gas-phase reaction Zn(SiH3)Cl → ZnCl + SiH3 / ωB97M-V//PBE0-D3(BJ) / bond dissociation enthalpy at 298 K 304.6 kJ/mol / Gibbs energy of reaction at 298 K and 1 bar 259 kJ/mol / Gibbs energy of reaction at 500 K and 1 bar 227 kJ/mol / Gibbs energy of reaction at 700 K and 1 bar 196 kJ/mol
gas-phase reaction NbF5(NMe3) → NbF5 + NMe3 / ωB97M-V//PBE0-D3(BJ) (remark: not checked against measurements) / bond dissociation enthalpy at 298 K 127.3 kJ/mol / Gibbs energy of reaction at 298 K and 1 bar 79 kJ/mol / Gibbs energy of reaction at 500 K and 1 bar 47 kJ/mol / Gibbs energy of reaction at 700 K and 1 bar 15 kJ/mol
gas-phase reaction Si(NMe2)3(OH) → Si(NMe2)2(OH) + NMe2 / ωB97M(2)//PBE0-D3(BJ) (remark: not checked against measurements) / bond dissociation enthalpy at 298 K 422.8 kJ/mol
the gas-phase reaction GeCl2 → GeCl + Cl / CCSD(T)//PBE0-D3(BJ) / bond dissociation enthalpy at 298 K 387.1 kJ/mol
the gas-phase reaction GaF3(PMe3) → GaF3 + PMe3 / r²SCAN-D4//PBE0-D3(BJ) (remark: this method missed its lab check) / bond dissociation enthalpy at 298 K 168.2 kJ/mol
gas-phase reaction Ru(CO)4(PF3) → Ru(CO)4 + PF3 / ωB97M(2)//PBE0-D3(BJ) (remark: this method missed its lab check) / bond dissociation enthalpy at 298 K 151.5 kJ/mol
the gas-phase reaction Al(tfac)3 → Al(tfac)2 + tfac, tfac: trifluoroacetylacetonato / ωB97M-V//PBE0-D3(BJ) (remark: not checked against measurements; the program warned about an electronic state) / bond dissociation enthalpy at 298 K 465.1 kJ/mol / Gibbs energy of reaction at 298 K and 1 bar 400 kJ/mol / Gibbs energy of reaction at 500 K and 1 bar 352 kJ/mol / Gibbs energy of reaction at 700 K and 1 bar 304 kJ/mol
gas-phase reaction GaCl2(Me-amd) → GaCl(Me-amd) + Cl, Me-amd: N,N'-dimethylacetamidinato / CCSD(T)//PBE0-D3(BJ) (remark: not checked against measurements) / bond dissociation enthalpy at 298 K 439.7 kJ/mol
the gas-phase reaction ReO3I → ReO3 + I / CCSD(T)//PBE0-D3(BJ) / bond dissociation enthalpy at 298 K 280.3 kJ/mol
gas-phase reaction In(NEt2)3 → In(NEt2)2 + NEt2 / ωB97M(2)//PBE0-D3(BJ) (remark: not checked against measurements) / bond dissociation enthalpy at 298 K 240.2 kJ/mol
gas-phase reaction TaO(OH)3 → TaO(OH)2 + OH / r²SCAN-D4//PBE0-D3(BJ) (remark: not checked against measurements) / bond dissociation enthalpy at 298 K 523.0 kJ/mol
gas-phase reaction MoCl(OH)4 → MoCl(OH)3 + OH / ωB97M(2)//PBE0-D3(BJ) (remark: not checked against measurements) / bond dissociation enthalpy at 298 K 319.1 kJ/mol